Calculated properties

* C2H8FN4O4P (Cc, monoclinic), ε_[001] = -0.8%, uniaxial: DD-r²SCANH computed minimum direct band gap 9.313 eV
* CuAg4Cl5 (R3m, rhombohedral): HSE computed minimum direct band gap 2.055 eV
* ordered Si0.25Ge0.75 (P3m1, trigonal): HSEsol computed minimum direct band gap 0.777 eV
* SnPtO4 (Cmmm): HSE computed minimum direct band gap 1.486 eV